First-principles data

crystal, case, functional, remark, "enthalpy minus the summed enthalpies of the isolated reactants, all at 298 K [kJ mol⁻¹]"
intermediate of the gas-phase ligand exchange Ir(acac)(cod) + Al(CH3)2Cl → Ir(cod)Cl + Al(acac)(CH3)2, "singlet, with both the old and the new bonds; acac: acetylacetonate, cod: 1,5-cyclooctadiene", PBE0-D3(BJ)//ωB97X-D3(BJ), not checked against measurements, -88.8
reactant complex (RC) of the oxidative addition MoCl4(g) + Cl2(g) → MoCl6(g), triplet, ωB97M-V//ωB97X-D3(BJ), not checked against measurements, -13.7
product complex of the gas-phase ligand exchange Ni(dmap)2 + Si2H6 → NiH(dmap) + CH3N(CH3)CH2CH(CH3)OSiH2SiH3, singlet; dmap: 1-dimethylamino-2-propoxide, PW6B95-D3(BJ)//ωB97X-D3(BJ), not checked against measurements, -19.2
reactant complex of the gas-phase abstraction Rh(acac)(cod) + CH3 → Rh(cyclo[CH2CH2CHCHCH2CHCHCH])(acac) + CH4, "doublet; acac: acetylacetonate, cod: 1,5-cyclooctadiene", r2SCAN-D4//ωB97X-D3(BJ), not checked against measurements, -44.4
reactant complex (RC) of the oxidative addition Co(CO)3(g) + HBr(g) → CoHBr(CO)3(g), doublet, PBE0-D3(BJ)//ωB97X-D3(BJ), not checked against measurements, -23.3
pre-reaction complex of the gas-phase ligand exchange SiHCl2CH3 + Al(CH3)3 → SiHCl(CH3)2 + Al(CH3)2Cl, singlet, ωB97M-V//ωB97X-D3(BJ), not checked against measurements, -27.4
pre-reaction complex of the gas-phase ligand exchange SnH2(CH3)2 + AlH3 → SnH3(CH3) + AlH2(CH3), singlet, ωB97M-V//ωB97X-D3(BJ), not checked against measurements, -40.4
prereaction complex for the insertion NiCl2(g) + SiCl2(g) → Ni(SiCl3)Cl(g), triplet, PW6B95-D3(BJ)//ωB97X-D3(BJ), not checked against measurements, -128.7
the product complex of the gas-phase protolysis RhCl3 + HBr → RhBrCl2 + HCl, singlet, PBE0-D3(BJ)//ωB97X-D3(BJ), not checked against measurements; a ground state's spin is unsure, -74.4
the product complex of the gas-phase ligand exchange Ta((CH3)3CN)(N(CH3)2)3 + AlH(CH3)2 → TaH((CH3)3CN)(N(CH3)2)2 + Al(N(CH3)2)(CH3)2, singlet, r2SCAN-D4//ωB97X-D3(BJ), not checked against measurements, -180.7
intermediate in the gas-phase exchange of ligands between WO2Cl2 and AlH(CH3)2 to give WH(O)2Cl and Al(CH3)2Cl, "singlet, with both the old and the new bonds", r2SCAN-D4//ωB97X-D3(BJ), not checked against measurements, -106.5
intermediate in the gas-phase exchange of ligands between Mo(CH2CHCH2)4 and AlH3 to give MoH(CH2CHCH2)3 and AlH2(CH2CHCH2), "singlet, with both the old and the new bonds", ωB97M-V//ωB97X-D3(BJ), not checked against measurements, -68.0
YCl3···N2H4 precursor complex on the gas-phase protolysis pathway to Y(NH2NH)Cl2 + HCl, singlet, PW6B95-D3(BJ)//ωB97X-D3(BJ), not checked against measurements, -148.3
product complex of the gas-phase ligand exchange Ni(tmeda)Cl2 + Al(C2H5)3 → Ni(tmeda)(C2H5)Cl + Al(C2H5)2Cl, triplet; tmeda: tetramethylethylenediamine, ωB97M-V//ωB97X-D3(BJ), not checked against measurements, -113.7
reactant complex of the gas-phase abstraction Cu(dmap)2 + CH3 → Cu(CH3N(CH3)CH2C(CH3)O)(dmap) + CH4, singlet; dmap: 1-dimethylamino-2-propoxide, ωB97M-V//ωB97X-D3(BJ), not checked against measurements, -42.5
an intermediate of the gas-phase addition VOCl3 + BCl3 → V(BCl2O)Cl4, "singlet, with both the old and the new bonds", PW6B95-D3(BJ)//ωB97X-D3(BJ), not checked against measurements, 48.3
the reactant complex of the gas-phase oxidative addition CuCp + H2O → CuHCp(OH), singlet, r2SCAN-D4//ωB97X-D3(BJ), not checked against measurements, -94.5
post-reactive complex in the gas-phase abstraction reaction of Ti(CH3)Cl3 with OH to give Ti(CH2)Cl3 and H2O, doublet, ωB97M-V//ωB97X-D3(BJ), not checked against measurements, -114.0